Simulation summary

r2SCAN+D3(BJ) run on wurtzite indium mononitride, under +2.25% shear between [11-20] and [0001] finished: min. optical phonon freq. at Γ (imag. as negative) = 86.33 1/cm